Computed values

| compound | method | new Nb–C bond length in the first product [Å] | Mayer bond order of the new Nb-C bond in the first product | Nb Hirshfeld charge (first product) [e] | interatomic distance R(Al-F) of the newly created bond in the second product [Å] | Mayer bond order (MBO) of the newly formed Al–F bond in the second product | Hirshfeld charge on Al in the second product [e] |
|---|---|---|---|---|---|---|---|
| exchange reaction Nb(CH₃)F₄(g) + Al(CH₃)₃(g) → Nb(CH₃)₂F₃(g) + Al(CH₃)₂F(g) | ωB97X-D3(BJ) | 2.12 | 1.12 | 0.98 | 1.67 | 1.06 | 0.65 |